First-principles data

When Sc2HfTiIr4 (P4/mmm) is calculated with r2SCAN meta-GGA, the density is 13.74 g/cm³, the energy above competing phases is 32 meV/atom, the cohesive energy is 6.99 eV/atom and the states at Fermi level is 0.35 per eV per atom.